orthorhombic ScPtGa [Pnma], monocrystalline with (111) top facet, current flow in the plane of that facet and normal to [1-10], zero surface specularity; r²SCAN + a Boltzmann size-effect model (remark: not checked against measurements; its bulk resistivity comes from a calculation that missed its lab check); ρ(295 K) of a square wire, w = h = 5 nm 83.7 μΩ cm; ρ(295 K) of a square wire, w = h = 10 nm 60.2 μΩ cm; ρ(295 K) of a square wire, w = h = 20 nm 48.8 μΩ cm